Task: estimate the DFT (PBEsol) result for Nb3WMo6 (P21/m).
Answer: Debye temperature from elastic constants 430.1 K